First-principles data

We ran HSE06 on r²SCAN geometries on an O atom (bonded to 1 In and 3 Ga; 3.15 Å from the defect) at an O vacancy (charge 0; the missing O was bonded to 2 Ga and 1 Zn; nearest metals Ga at 1.6 Å, Zn at 1.6 Å, Ga at 1.7 Å, Zn at 3.1 Å and In at 3.3 Å) in amorphous form of InGaZnO4 (remark: such values missed their lab check; a learned potential made the glass) and found that its ¹⁷O quadrupolar coupling constant C_Q is 3.02 MHz.